Simulation summary

hydrogen-terminated silicon (111) surface (one H per topmost atom) after replacing 7.8 hydrogen atoms per square nanometer with fluorine, recoil ejection of SiF from the surface, kick along the outward normal to the group SiF as a whole, which has 3 Si-Si bonds to the surface and whose Si lies 1.61 Å below the highest atom, 1.15 nm² cell at 0 K, one trajectory after a recoil of 7.607 eV by r2SCAN molecular dynamics → gain in potential energy (at 9.45 fs) 0.90 eV, gain in potential energy (at 20.08 fs) 2.81 eV, gain in potential energy (at 33.8 fs) 4.58 eV, gain in potential energy (at 50.38 fs) 5.16 eV, gain in potential energy (at 68.99 fs) 5.57 eV, gain in potential energy (at 91.88 fs) 6.38 eV